Simulation summary

Q: What does rev-vdW-DF2//r²SCAN+rVV10 give for the reaction MoCl5 → MoCl4* + Cl* at a full inhibitor layer of hexafluoroacetylacetone (enol) (bound by Hhfac → C5HO2F6* + ½ H2; 2.6 per nm²), less one molecule per cell, on bare Mo(110) slab (lateral cell area: 1.54 nm²) (remark: not checked against measurements; other bonds change too)?
A: The reaction energy with the products still adsorbed, referenced to the separated reactants is -4.99 eV.

Task: estimate the RPBE//rev-vdW-DF2 result for the decomposition of surface-bound HCO to surface-bound CH and O on Rh(111) with 4.0 coadsorbed CHC per nm² (simulation cell of 1.01 nm² in the surface plane) (remark: not checked against measurements; the surface itself rearranges; the layer rearranges into a lower form than its reference).
Answer: ΔEr (each adsorbed species calculated separately) -0.16 eV

Q: What does optB88-vdW//r²SCAN+rVV10 give for the reaction RuO4 → RuO3* + O* at a full inhibitor layer of benzenethiol (bound by PhSH → C6H5* + S* + ½ H2; 1.9 per nm²) on bare Ru(0001) slab (lateral cell area: 1.57 nm²) (remark: not checked against measurements; other bonds change too)?
A: The reaction energy with the products still adsorbed, referenced to the separated reactants is -4.52 eV.

Task: estimate the r²SCAN+rVV10 result for the reaction O-H* + HfCl4 → O-HfCl3* + HCl at a full inhibitor layer of butanoic acid (bound by nPrCOOH + OH* → C4H7O2* + H2O; 3.4 per nm²) on amorphous SiO2 film surface with an areal OH density of 4.1/nm² (lateral cell area: 1.45 nm²) (remark: not checked against measurements; one patch of a glass that a learned potential made; the slab has a lower form).
Answer: reaction energy with the products still adsorbed, referenced to the separated reactants -0.74 eV and E(separated products) − E(separated reactants) -0.06 eV

Q: What does r²SCAN+rVV10 give for the reaction [C5H14NSi]* + AlMe3 → Me* + [C5H14NSi]AlMe2* (AlMe3 = trimethylaluminium) at a full inhibitor layer of (dimethylamino)trimethylsilane (bound by SiMe3(NMe2) → SiC5H14N* + ½ H2; 2.0 per nm²) on bare W(110) slab (lateral cell area: 1.48 nm²) (remark: not checked against measurements; other bonds change too)?
A: The reaction energy with the products still adsorbed, referenced to the separated reactants is -1.65 eV.

Task: estimate the RPBE//rev-vdW-DF2 result for breakdown of CCHCHCCHO already adsorbed on iridium (111) into CHCHCCHO* and adsorbed C (remark: not checked against measurements).
Answer: ΔEr (each adsorbed species calculated separately) 0.19 eV

Q: What does r²SCAN+rVV10//rev-vdW-DF2 give for the reaction Ti(N(CH3)2)2(Cp)* → Ti(N(CH3)2)2* + (Cp)* on Si-terminated C49-TiSi2(021) (axes a < c < b) (remark: this method puts whole depositions too far uphill)?
A: The ΔEr (each adsorbed species calculated separately) is 0.35 eV.

Q: What does RPBE//r²SCAN+rVV10 give for the reaction N-H* + N-SiH2Cl* → (N)2SiH2* + HCl (later ligand exchange; following N-H* + SiH2Cl2 → N-SiH2Cl* + HCl; the grafted Si is bonded to one NH of the surface) on β-Si3N4(0001) with 6.0 NH2 and 6.0 NH per nm² (1.50 nm² cell) (remark: not checked against measurements)?
A: The reaction energy including product desorption, at the best site found is 1.13 eV.

Task: estimate the RPBE//r²SCAN+rVV10 result for the etch step (*Si)SiH2F → *SiH + SiHF(g) (SiHF leaving) on Si(111), with one H on each top Si atom (1.15 nm² cell) (remark: r2SCAN+rVV10 missed its lab check on desorption).
Answer: reaction energy with the separated products as the final state 1.92 eV

Task: estimate the r²SCAN+rVV10 result for the etch step *NH2 + *NH → *N + NH3(g) (NH3 forming from NH2 and a neighbouring NH; once the site has reacted with 3 HCl) on bare TiN(100) surface (lateral cell area of 1.16 nm²) (remark: not checked against measurements; the initial surface has a lower form; the initial surface may have a lower form).
Answer: reaction energy with the separated products as the final state -0.22 eV

Task: estimate the optB88-vdW//rev-vdW-DF2 result for the reaction (CH3)3CNH2* → (CH3)3CNH* + H* on Si-terminated TaSi2(10-12) (remark: not checked against measurements).
Answer: ΔEr (each adsorbed species calculated separately) -0.68 eV

Task: estimate the RPBE//rev-vdW-DF2 result for I atom transfer from adsorbed WO2I to the Si-terminated (112) surface of tetragonal WSi2, leaving WO2* (remark: this method puts whole depositions too far uphill; the surface itself rearranges).
Answer: ΔEr (each adsorbed species calculated separately) -0.06 eV

Q: What does r²SCAN+rVV10//rev-vdW-DF2 give for CHNH(ads) → HCN(ads) + H(ads) on Ni-terminated δ-Ni2Si(100) (axes b < a < c) (remark: not checked against measurements)?
A: The ΔEr (each adsorbed species calculated separately) is 0.41 eV.